Simulation summary

## Hf0.5Zr0.5O2 in the monoclinic P21/c phase with cation-site fractions of 6.25% Ga and 6.25% Sc and a compensating O-site vacancy fraction of 3.12%, fully relaxed, single Hf14Zr14Ga2Sc2O62 SQS
r²SCAN results
remark: not checked against measurements
smallest of the three pseudocubic lattice parameters: 5.118 Å
bpc (apc ≤ bpc ≤ cpc): 5.174 Å
longest pseudocubic lattice parameter: 5.299 Å

## tetragonal (P42/nmc) phase of Hf0.5Zr0.5O2 doped with Sr on 3.12% of cation sites, with 1.56% of the O sites vacant for charge compensation, epitaxially strained to the (111) plane of the polar phase at -1% biaxial strain, in its own lowest-energy orientation, single Zr16Hf15SrO63 SQS
r2SCAN+rVV10 results
remark: not checked against measurements; the tetragonal cell is distorted, and is tetragonal only on average
smallest of the three pseudocubic lattice parameters: 5.098 Å
bpc (apc ≤ bpc ≤ cpc): 5.104 Å
longest pseudocubic lattice parameter: 5.166 Å

## monoclinic (P21/c) Hf0.5Zr0.5O2, clamped to the polar phase's (111) plane at +3% biaxial strain, in its own lowest orientation, one quasi-random Hf16Zr16O64 cell
r²SCAN results
remark: not checked against measurements
smallest of the three pseudocubic lattice parameters: 4.991 Å
bpc (apc ≤ bpc ≤ cpc): 5.162 Å
longest pseudocubic lattice parameter: 5.351 Å

## t-phase ZrO2 (space group P42/nmc) with 12.5 cation% Al and 6.25 cation% W, fully relaxed, single Zr26Al4W2O64 SQS
HSE06 results
remark: not checked against measurements; the tetragonal cell is distorted, and is tetragonal only on average
smallest of the three pseudocubic lattice parameters: 5.032 Å
bpc (apc ≤ bpc ≤ cpc): 5.053 Å
longest pseudocubic lattice parameter: 5.235 Å

## monoclinic (P21/c) Hf0.5Zr0.5O2 with Al on 12.5% of the cation sites and compensating vacancies on 3.12% of the O sites, clamped to the polar phase's (111) plane at -2% biaxial strain, in its own lowest orientation, one quasi-random Hf14Zr14Al4O62 cell
PBEsol results
remark: not checked against measurements; the monoclinic phase is strongly distorted
smallest of the three pseudocubic lattice parameters: 5.036 Å
bpc (apc ≤ bpc ≤ cpc): 5.100 Å
longest pseudocubic lattice parameter: 5.283 Å

## Pca2₁ ZrO2 with 6.25% Sc on cation sites, compensated by vacancies on 1.56% of O sites, epitaxially strained to the (001) plane of the polar phase at -1% biaxial strain, in its own lowest-energy orientation, single Zr30Sc2O63 SQS
LDA results
remark: not checked against measurements
smallest of the three pseudocubic lattice parameters: 4.965 Å
bpc (apc ≤ bpc ≤ cpc): 5.077 Å
longest pseudocubic lattice parameter: 5.149 Å

## m-phase Hf0.5Zr0.5O2 (P21/c) containing gallium at 3.12% and tantalum at 3.12% of all cations, fully relaxed, single Hf15Zr15GaTaO64 SQS
r²SCAN results
remark: not checked against measurements
smallest of the three pseudocubic lattice parameters: 5.122 Å
bpc (apc ≤ bpc ≤ cpc): 5.181 Å
longest pseudocubic lattice parameter: 5.314 Å

## m-phase ZrO2 (P21/c) containing yttrium at 6.25% and niobium at 6.25% of all cations, epitaxially strained to the (001) plane of the polar phase at -2% biaxial strain, in its own lowest-energy orientation, single Zr28Y2Nb2O64 SQS
r²SCAN results
remark: not checked against measurements
smallest of the three pseudocubic lattice parameters: 4.979 Å
bpc (apc ≤ bpc ≤ cpc): 5.187 Å
longest pseudocubic lattice parameter: 5.406 Å

## non-polar orthorhombic Hf0.5Zr0.5O2 (space group Pbcn) doped with 12.5 cat.% Sn, fully relaxed, single Hf14Zr14Sn4O64 SQS
r²SCAN results
remark: not checked against measurements
smallest of the three pseudocubic lattice parameters: 4.931 Å
bpc (apc ≤ bpc ≤ cpc): 5.223 Å
longest pseudocubic lattice parameter: 5.725 Å

## monoclinic (P21/c) HfO2 with C on 6.25% of the cation sites, stress-free, one quasi-random Hf30C2O64 cell
PBEsol results
remark: not checked against measurements
smallest of the three pseudocubic lattice parameters: 5.128 Å
bpc (apc ≤ bpc ≤ cpc): 5.140 Å
longest pseudocubic lattice parameter: 5.289 Å

## Ge:Hf0.5Zr0.5O2 in the antipolar Pbca phase, 6.25 cation% Ge, fully relaxed, single Hf15Zr15Ge2O64 SQS
LDA results
remark: not checked against measurements
smallest of the three pseudocubic lattice parameters: 4.961 Å
bpc (apc ≤ bpc ≤ cpc): 5.003 Å
longest pseudocubic lattice parameter: 5.164 Å

## tetragonal ZrO2 in P42/nmc with Gd at 12.5% and Ti at 6.25% of the cation sites and O vacancies at 3.12% of the O sites for charge neutrality, fully relaxed, single Zr26Gd4Ti2O62 SQS
r2SCAN+rVV10 results
remark: not checked against measurements
smallest of the three pseudocubic lattice parameters: 5.107 Å
bpc (apc ≤ bpc ≤ cpc): 5.137 Å
longest pseudocubic lattice parameter: 5.162 Å

## vacancy-compensated Dy-doped Hf0.5Zr0.5O2 in the antipolar Pbca structure, 12.5% Dy on cation sites, 3.12% V_O on O sites, fully relaxed, single Hf14Zr14Dy4O62 SQS
r²SCAN results
remark: not checked against measurements
smallest of the three pseudocubic lattice parameters: 5.078 Å
bpc (apc ≤ bpc ≤ cpc): 5.142 Å
longest pseudocubic lattice parameter: 5.273 Å

## Be-doped monoclinic HfO2 (P21/c) with Be on 9.38% of cation sites and charge-compensating vacancies on 4.69% of O sites, fully relaxed, single Hf29Be3O61 SQS
HSE06 results
remark: not checked against measurements
smallest of the three pseudocubic lattice parameters: 5.131 Å
bpc (apc ≤ bpc ≤ cpc): 5.147 Å
longest pseudocubic lattice parameter: 5.304 Å

## antipolar orthorhombic (Pbca) HfO2 with Sn on 18.8% of the cation sites, stress-free, one quasi-random Hf26Sn6O64 cell
r²SCAN results
remark: not checked against measurements
smallest of the three pseudocubic lattice parameters: 5.006 Å
bpc (apc ≤ bpc ≤ cpc): 5.063 Å
longest pseudocubic lattice parameter: 5.221 Å

## non-polar orthorhombic (Pbcn) HfO2 with Al on 6.25% of the cation sites, compensating vacancies on 1.56% of the O sites and uncompensated vacancies on 1.56% of the O sites, fully relaxed, single Hf30Al2O62 SQS
r2SCAN+rVV10 results
remark: not checked against measurements
smallest of the three pseudocubic lattice parameters: 4.893 Å
bpc (apc ≤ bpc ≤ cpc): 5.161 Å
longest pseudocubic lattice parameter: 5.639 Å

## antipolar orthorhombic (Pbca) ZrO2 co-doped with 12.5 cat.% Al and 12.5 cat.% Nb, fully relaxed, single Zr24Al4Nb4O64 SQS
r²SCAN results
remark: not checked against measurements
smallest of the three pseudocubic lattice parameters: 4.977 Å
bpc (apc ≤ bpc ≤ cpc): 5.051 Å
longest pseudocubic lattice parameter: 5.199 Å

## antipolar orthorhombic (Pbca) HfO2 with Sc on 6.25% of the cation sites and compensating vacancies on 1.56% of the O sites, stress-free, one quasi-random Hf30Sc2O63 cell
LDA results
remark: not checked against measurements
smallest of the three pseudocubic lattice parameters: 4.949 Å
bpc (apc ≤ bpc ≤ cpc): 5.013 Å
longest pseudocubic lattice parameter: 5.170 Å

## Ce-substituted Hf0.5Zr0.5O2 (monoclinic, P21/c) with a Ce cation fraction of 12.5%, fully relaxed, single Hf14Zr14Ce4O64 SQS
r²SCAN results
smallest of the three pseudocubic lattice parameters: 5.201 Å
bpc (apc ≤ bpc ≤ cpc): 5.227 Å
longest pseudocubic lattice parameter: 5.382 Å

## tetragonal (P42/nmc) HfO2 with Sc on 6.25% of the cation sites and W on 3.12% of the cation sites, stress-free, one quasi-random Hf29Sc2WO64 cell
PBEsol results
remark: not checked against measurements
smallest of the three pseudocubic lattice parameters: 5.045 Å
bpc (apc ≤ bpc ≤ cpc): 5.045 Å
longest pseudocubic lattice parameter: 5.164 Å

## tetragonal (P42/nmc) phase of HfO2 doped with Lu on 12.5% of cation sites, with 3.12% of the O sites vacant for charge compensation, fully relaxed, single Hf28Lu4O62 SQS
HSE06 results
remark: not checked against measurements; the tetragonal cell is distorted, and is tetragonal only on average
smallest of the three pseudocubic lattice parameters: 5.116 Å
bpc (apc ≤ bpc ≤ cpc): 5.116 Å
longest pseudocubic lattice parameter: 5.126 Å

## antipolar Pbca HfO2 co-doped with 6.25% Y and 3.12% Ce on the cation sublattice and charge-compensated by 1.56% vacancies on the O sublattice, fully relaxed, single Hf29Y2CeO63 SQS
LDA results
smallest of the three pseudocubic lattice parameters: 4.982 Å
bpc (apc ≤ bpc ≤ cpc): 5.041 Å
longest pseudocubic lattice parameter: 5.192 Å

## K-doped monoclinic ZrO2 (P21/c) with K on 6.25% of cation sites and charge-compensating vacancies on 4.69% of O sites, fully relaxed, single Zr30K2O61 SQS
HSE06 results
remark: not checked against measurements
smallest of the three pseudocubic lattice parameters: 5.140 Å
bpc (apc ≤ bpc ≤ cpc): 5.228 Å
longest pseudocubic lattice parameter: 5.347 Å

## tetragonal (P42/nmc) Hf0.5Zr0.5O2 with Yb on 18.8% of the cation sites and compensating vacancies on 4.69% of the O sites, stress-free, one quasi-random Hf13Zr13Yb6O61 cell
r²SCAN results
remark: not checked against measurements; the tetragonal cell has distorted in this method; nearer to cubic than to tetragonal
smallest of the three pseudocubic lattice parameters: 5.123 Å
bpc (apc ≤ bpc ≤ cpc): 5.140 Å
longest pseudocubic lattice parameter: 5.140 Å